[SevenNet-0+D3(BJ) (machine-learned potential)] ordered GaAs0.2Sb0.8 [I-4], using the In5AsSb4 cell parameters: stiffness matrix element C44 = 15.16 GPa, Poisson's ratio (Voigt–Reuss–Hill average) = 0.103, aggregate compressional wave velocity VP = 2.663 km/s, vt (polycrystal) = 1.771 km/s, elastic-constant Debye temperature TD = 178.6 K
[GGA-PBEsol] Cu2AgPTe4 [I-42m]: stiffness matrix element C44 = 27.85 GPa, Poisson's ratio (Voigt–Reuss–Hill average) = 0.345, aggregate compressional wave velocity VP = 3.739 km/s, vt (polycrystal) = 1.821 km/s, elastic-constant Debye temperature TD = 204.8 K
[PET-OMAD-S (machine-learned potential)] Ru2BaGeP [I4mm]: stiffness matrix element C44 = 51.91 GPa, Poisson's ratio (Voigt–Reuss–Hill average) = 0.227, aggregate compressional wave velocity VP = 4.362 km/s, vt (polycrystal) = 2.591 km/s, elastic-constant Debye temperature TD = 315.8 K
[SevenNet-l3i5 (machine-learned potential)] Mg2ZnO3 [P-3m1]: stiffness matrix element C44 = 63.28 GPa, Poisson's ratio (Voigt–Reuss–Hill average) = 0.281, aggregate compressional wave velocity VP = 7.448 km/s, vt (polycrystal) = 4.112 km/s, elastic-constant Debye temperature TD = 637.0 K